DFT results

- Ac2MgHfS6 in P21/c: DFT-HSE06 calculated E$_{g}$ 3.0 eV
- cadmium gallium selenide (CdGa$_{2}$Se$_{4}$) in R3, no. 146: DFT-HSE06 calculated E$_{g}$ 2.4 eV [measured: CdGa2Se4 (defect chalcopyrite, I-4): band gap = 2.43 eV (298 K)]
- BiS$_{2}$SbSe in Pnma, no. 62: HSE06+D3 calculated E$_{g}$ 1.4 eV
- CsOH·3H$_{2}$O in P2$_{1}$/c, no. 14: DD-r2SCANH with spin-orbit coupling calculated E$_{g}$ 9.1 eV